DFT results

Q: What does DFT-PBEsol give for ordered In<sub>0.2</sub>Al<sub>0.8</sub>P<sub>0.8</sub>Sb<sub>0.2</sub> [R3m]?
A: The enthalpy of formation is -0.36 eV per atom.